niobium pentachloride [C2/m]
functional: rev-vdW-DF2
remark: has imaginary modes
nearest-neighbour Cl-Cl distance: 3.259 Å
closest Cl-Nb contact: 2.276 Å

CdCl2-type cobalt chloride
functional: rev-vdW-DF2
remark: open d shells are described poorly without a U
nearest-neighbour Cl-Cl distance: 3.354 Å
closest Cl-Co contact: 2.424 Å